Calculated properties

According to r2SCAN+U, Fe3Mg4PbP16O48 [No. 2] has a formation energy from the elements of -2.47 eV per atom.